DFT results

r²SCAN predicts that an O atom (bonded to 3 Ga; 2.64 Å from the defect) at interstitial H (charge -1; as H on metal; nearest metals Ga at 1.6 Å, Ga at 2.5 Å, Ga at 3.0 Å, Ga at 3.2 Å and Ga at 3.3 Å) in amorphous Ga<sub>2</sub>O<sub>3</sub> (a-Ga<sub>2</sub>O<sub>3</sub>) (remark: such values missed their lab check; a learned potential made the glass; usually not the lowest form at this charge; includes a lasting rearrangement of the glass) has a ¹⁷O NMR quadrupolar coupling parameter C_Q of 5.00 MHz and a quadrupolar asymmetry parameter η<sub>Q</sub> of 0.70.
r²SCAN predicts that an O atom (bonded to 1 In and 2 Ga; 2.65 Å from the defect) at an O vacancy holding one H (charge -1; as H on metal; the missing O was bonded to 1 In, 2 Ga and 1 Zn; nearest metals Ga at 1.5 Å, Zn at 1.7 Å, In at 2.4 Å, Ga at 2.5 Å and Ga at 2.9 Å) in amorphous InGaZnO<sub>4</sub> (a-InGaZnO<sub>4</sub>) (remark: such values missed their lab check; a learned potential made the glass; it may ionize in a larger cell; metals trap two of the electrons, and in HSE06 such forms are almost never as stable as charge +1) has a ¹⁷O NMR quadrupolar coupling parameter C_Q of 4.63 MHz and a quadrupolar asymmetry parameter η<sub>Q</sub> of 0.49.